Crystal, Symmetry, System, Theory, Remark, A_iso(⁵⁷Fe) [MHz], Axial component T of the ⁵⁷Fe hyperfine tensor (A∥ = a_iso + 2T) [MHz]
wurtzite GaN, "P6_3mc, hexagonal", "Fe at an interstitial site (Fe_i), charge +1, spin 3/2, about C3v symmetry, nucleus: Fe with 3 N at 2.11 Å and 6 Ga at 2.29 to 2.53 Å, part of the defect and with the most spin", r2SCAN on HSE06 geometries, "transition-metal guests' couplings missed their lab check; the orbital term is left out, and may be large", -12.6, 1.35
Si-I, -, "substitutional Fe impurity (Fe_Si), charge 0, spin 2, about Cs symmetry, nucleus: Fe with 4 Si at 2.39 to 2.44 Å, part of the defect and with the most spin", PBEsol on HSE06 geometries, "transition-metal guests' couplings missed their lab check; not a gapped ground state in this method; the orbital term is left out, and may be large", -3.18, -1.06
rutile TiO2, -, "Fe-for-Ti substitution (Fe_Ti), charge -2, spin 2, about D2h symmetry, nucleus: Fe with 6 O at 2.04 to 2.10 Å, part of the defect and with the most spin", DD-PBE0 on HSE06 geometries, "transition-metal guests' couplings missed their lab check; the orbital term is left out, and may be large", -20.9, 4.92
m-HfO2, -, "Fe at an interstitial site (Fe_i), charge +2, spin 2, about Ci symmetry, nucleus: Fe with 4 O at 1.94 to 1.98 Å and 2 Hf at 2.54 Å, part of the defect and with the most spin", hybrid DFT (HSE06), "transition-metal guests' couplings missed their lab check; the orbital term is left out, and may be large", -12.5, -5.27